When In5GaAs6 (P3m1, trigonal) (lattice fixed to that of In5GaP6) is calculated with HSE06+D3(BJ), the calculated energy gap is 0.81 eV.
When C6H4BrNO (P21, monoclinic) is calculated with HSE06+D3(BJ), the calculated energy gap is 2.20 eV.
When Sc3Ga2Al3P8 (Cmm2, orthorhombic) ((001) plane strained biaxially by -0.8%) is calculated with HSE06 hybrid DFT, the calculated energy gap is 1.62 eV.
When CsBe4As3 (P4/mmm) (+1.5% uniaxial strain along [001]) is calculated with r2SCAN meta-GGA, the calculated energy gap is 0.88 eV.